DFT results

With PBEsol, we obtain for cerium monosilicide [Pnma] (+1.6% uniaxial strain along [010]) a density of electronic states g(E) within roughly 0.2 eV on either side of the Fermi level of 3.253 states/eV per atom, a spin polarization near the Fermi level of 47.32 %, a maximum site-projected spin moment of 0.453 μB, a strain energy per atom of 1.675 meV/atom and a uniaxial stress (+ tensile, − compressive) of 1.382 GPa.
Calculations on Co₄CuNiAl₂ [Cmmm] with LDA yield a density of electronic states g(E) within roughly 0.2 eV on either side of the Fermi level of 1.330 states/eV per atom, a spin polarization near the Fermi level of -67.72 % and a maximum site-projected spin moment of 1.096 μB.
Calculations on LaTiNi₂Ge₂ [P-3m1] (+3% biaxial strain in the (0001) plane) with PBEsol yield a density of electronic states g(E) within roughly 0.2 eV on either side of the Fermi level of 0.710 states/eV per atom, a strain energy per atom of 23.95 meV/atom and a direction-averaged in-plane stress σ_ip (positive for tension) of 7.564 GPa.
With r2SCAN+rVV10, we obtain for CdCr₂VO₆ [R3] (remark: doubtful: the run may have ended in a false, metastable or unconverged electronic or spin state) a density of electronic states g(E) within roughly 0.2 eV on either side of the Fermi level of 0.427 states/eV per atom and a spin polarization near the Fermi level of 100 %.